DFT results

Formula	Space group	System	Theory	Remark	Result
ScGaTa2O8	Cm	-	PBE	-	ρ 6.376 g/cm³; average nearest-neighbor distance 1.911 angstrom; cell parameter a 15.99 angstrom; unit-cell parameter b 3.736 angstrom; lattice parameter c 5.292 angstrom; lattice angle β of the conventional cell 95.06 °
B20 rhodium monosilicide	No. 198	(001)-oriented surface, 7.1 Å slab	CHGNet 0.3.0+D3(BJ) (machine-learned potential)	-	surface energy γ 1.27 J m-2
Ni2SiO4 (dinickel orthosilicate)	No. 227	indium-for-silicon substitution, 1-in-4 replacement	PBEsol	-	cell spin magnetic moment 15.03 μB; largest atomic spin magnetic moment 1.518 μB
ordered Sc0.5In0.5N	No. 12	-	PBEsol	-	heat of formation -0.93 eV/atom
beta-elemental tin	-	(100)-oriented surface, 11.9 Å slab	PBE	doubtful: the k-mesh, or the interpolation on it, may be too coarse	electronic DOS in a window of about ±0.2 eV centered on the Fermi energy 0.567 states/eV per atom
KLaHf2O6	No. 121	(100)-oriented surface, 8.5 Å slab	PBEsol	-	valence band maximum below the vacuum level 5.90 eV
hexagonal Laves phase HfCr2	-	(10-10)-oriented surface, 8.6 Å slab	r²SCAN	-	work function Φ 3.64 eV
B2 nickel monoaluminide	-	-	LDA	-	electronic DOS in a window of about ±0.2 eV centered on the Fermi energy 0.425 states/eV per atom; mean Fermi speed 7.254 10⁵ m/s
SrAu2	No. 191	(11-20)-oriented surface, 7.2 Å slab	PBE	-	electronic DOS in a window of about ±0.2 eV centered on the Fermi energy 0.294 states/eV per atom
2H-Si0.5Ge0.5	-	(11-20)-oriented surface, slab thickness 3.9 Å, H-passivated	rev-vdW-DF2	-	E_vac − E_CBM 2.61 eV
In6Al4As8SbP	No. 1	-	PBEsol+D3(BJ)	-	direction-averaged hole mass mh (harmonic mean) 0.092 m0
Li4RhH4	No. 87	(001)-oriented surface, 6.0 Å slab	r²SCAN	-	electronic DOS in a window of about ±0.2 eV centered on the Fermi energy 0.134 states/eV per atom